Simulation summary

formula & space group & functional & result \\
\hline
Ba$_{2}$ZnBiP & P2$_{1}$/m & HSE06 with spin–orbit coupling & undoped Seebeck coefficient (600 K) 259 μV/K; undoped Seebeck coefficient (900 K) 165 μV/K \\
Ag$_{2}$MgSiSe$_{4}$ & I-42m & r²SCAN with spin–orbit coupling & undoped Seebeck coefficient (900 K) -531 μV/K \\